Simulation summary

Q: What does RPBE ΔSCF on r2SCAN+rVV10 geometries give for a surface Ir atom (bonded to 9 Ir, and to C of the adsorbate; 1.1 Å below the adsorbate-free surface's top heavy atom) beside reacted CF (split into CO (with O from the slab, on Ir) and F (on Ir)) on Ir(111)-(2×2)-O (θ = 1/4, fcc sites) (surface coverage 0.98 nm⁻²) (remark: its lab check passed, but had no case like this; other products may be lower)?
A: The Fermi-referenced Ir 4f7/2 XPS binding energy calibrated to a single measured peak is 60.89 eV and the ΔEB(Ir 4f7/2) relative to the substrate line is 0.08 eV.